DFT results

crystal & space group & case & theory & remark & mean phonon-defect scattering rate at 0.5 THz (force-constant perturbation only) [ns⁻¹] & mean phonon-defect scattering rate at 1 THz (force-constant perturbation only) [ns⁻¹] & mean phonon-defect scattering rate at 1.5 THz (force-constant perturbation only) [ns⁻¹] \\
\hline
ZnInGaO$_4$ & #160 & Sn substitutional on Zn, ordered host, 1×10²⁰ defects per cm³ in charge state +2, excluding free-carrier scattering & PBEsol (partly with r2SCAN force constants) + T-matrix and Boltzmann transport & the same calculation in r2SCAN missed its lab check on dopants that give free carriers; the defect's scattering is probably a little low; the real, disordered material conducts heat much less well & 0.0082 & 0.16 & 1.2 \\